First-principles data

| Crystal | System | Method | Remark | E_onset (O K-edge, σ = 0.25 Mb) [eV] | Spectral centroid E_c of the oxygen K-edge absorption in the range 528 to 548 eV [eV] | Location of the 1st of 3 maxima in the O K-edge absorption cross-section [eV] | Energy position of oxygen K-edge XANES peak 2 of 3 [eV] | Energy position of peak 3 of 3 in the O K-edge absorption spectrum [eV] |
|---|---|---|---|---|---|---|---|---|
| InGaZnO4 quenched into the amorphous state at 3 K ps⁻¹ | O atom (neighbours Ga at 1.86 Å (which has 4 O), In at 2.06 Å (5 O), In at 2.20 Å (5 O)), no defects, quench no. 2, restructured to lower energy, spectral broadening 1 eV, energy calibration based on the experimental peak position of ZnO | r2SCAN with half a core hole | such values missed their lab check; a learned potential made the glass | 531.65 | 538.67 | 533.1 | 536.7 | 546.9 |